CuAl2 (copper dialuminide) (I4/mcm), vacancy-mediated Al self-diffusion, self-diffusion, element-rich limits from the pure elements or the onset of spontaneous vacancy formation, other compounds neglected / RPBE on r2SCAN geometries (remark: the same calculation in r2SCAN missed its lab check; diffusion in real samples may be far faster) / diffusion activation energy at the equilibrium vacancy concentration under Cu-rich conditions 1.61 eV / diffusion activation energy at the equilibrium vacancy concentration under Al-rich conditions 1.83 eV
NiSi (nickel monosilicide) (Pnma), vacancy-assisted Cu migration, Si-substitutional, in a pair with V_Si, axes chosen so that c > a > b, rich limits at Δμ_i = 0 or zero vacancy formation energy, whichever is reached first, without other compounds / r²SCAN (remark: this method missed its lab check; diffusion in real samples may be far faster) / diffusion activation energy at the equilibrium vacancy concentration under Ni-rich conditions 1.96 eV / diffusion activation energy at the equilibrium vacancy concentration under Si-rich conditions 2.90 eV